Calculated properties

Within SCAN, Cu₂ZnSiSe₂Te₂ (Fmm2) is found to have a theoretical band gap of 0.30 eV.